First-principles data

With GGA-PBEsol, we obtain for an Al_In center in zinc blende indium phosphide (electrically neutral) a shortest Al–P distance around Al (×4) of 2.41 angstrom and an Al–P bond-stretching force constant (4 nearest P neighbours) of 5.2 eV/Å².